| Compound | Method | Remark | Thermodynamic threshold energy at 0 K [eV] |
|---|---|---|---|
| gas-phase electron-impact dissociative ionization W(CO)₂(NO) + e⁻ → CO⁺ + W(CO)(NO) + 2e⁻ | CCSD(T)//ωB97X-D3(BJ) | not checked against measurements; some of this molecule's thresholds have a large triples correction; spin-contaminated | 15.83 |
| the gas-phase dissociative electron attachment e⁻ + NbCl5(NH3) → NbCl4(NH3) + Cl⁻ | B2GP-PLYP-D3(BJ)//ωB97X-D3(BJ) | not checked against measurements | -0.42 |